Simulation summary

* aminated monoclinic HfO2(001), with 3.8 bridging NH2 and 3.8 bridging OH per nm², surface N atom (bonded to 2 H, O and Hf; donating an H bond to F; 0.2 Å above the adsorbate-free surface's top heavy atom) beside reacted ClF3 (split into ClF (with no bond to the surface) and 2 × F (on Hf)), coverage 0.95 per nm²: r2SCAN ΔSCF on r2SCAN+rVV10 geometries (remark: its lab check passed, but had no case like this; the surface is metastable, as it has a lower form; other products may be lower; less sure, as electrons probably drifted into a level that the hole pulls down) core-level N 1s binding energy (from the vacuum level of the adsorbate-free surface, calibrated to one measured line) 405.75 eV
* bare AlN(10-10), surface N atom (bonded to 4 Al; 0.1 Å below the adsorbate-free surface's top heavy atom) beside reacted TaCl5 (split into Cl4Ta (on Al and N) and Cl (on Al)), coverage 1.08 per nm²: PBEsol ΔSCF on r2SCAN+rVV10 geometries (remark: its lab check passed, but had no case like this; other products may be lower) core-level N 1s binding energy (from the vacuum level of the adsorbate-free surface, calibrated to one measured line) 401.23 eV, core-level N 1s binding-energy shift (relative to the substrate's own line) -0.13 eV